Calculated properties

ωB97M-V/SMD//B3LYP-D4 run on first transition state in the aqueous cleavage of the Sc-N bond of Sc(OH)2(H2O)-NHSc(OH)2(H2O) (a cluster model of ScN) by H2O2 (keeping its O-O bond), 3 further explicit waters, etchant at 1 mol/L, a path on which the metal first binds the new group; at this point: Sc-O forms finished: WBI of the Sc–N bond to the leaving group = 0.45, IAO net charge q(Sc) of the central atom = 1.38 e, leaving-nitrogen IAO charge = -1.01 e, Sc-O Wiberg bond order (forming bond) = 0.06